First-principles data

## potassium magnesium antimonide (KMgSb) (No. 129)
RPBE results
shear modulus (VRH average): 13.29 GPa
Young's modulus (Voigt–Reuss–Hill average): 32.53 GPa
elastic constant C11: 48.49 GPa
elastic constant C12: 6.34 GPa
elastic constant C13: 10.79 GPa

## InGaSb2 (P3m1), -4.5% uniaxial strain along [0001]
PET-OMAD-S+D3(BJ) (machine-learned potential) results
average volume per atom: 29.8 Å3/atom

## CdSiSe2 (P-6m2), on the lattice of CdSiS2
rev-vdW-DF2 results
density of states within about 0.2 eV of the Fermi energy: 0.311 states/eV per atom

## magnesium zinc tin oxide (MgZnSn2O6) (No. 146)
PBEsol results
lowest zone-center optical phonon frequency (negative if imaginary): 126.3 cm^-1
average high-frequency dielectric constant: 4.305
long-wavelength refractive index n∞ averaged over polarisation directions: 2.075
ne − no: -0.079